DFT results

| Compound | Space group | System | Functional | Remark | Surface energy per unit area [J m-2] |
|---|---|---|---|---|---|
| Ga$_2$MoTa$_3$C$_2$ | P3m1, no. 156 | (11-20)-oriented surface, slab thickness = 6.2 Å | hybrid DFT (HSE06) | doubtful: it includes the strain energy of another functional's geometry | 2.7 |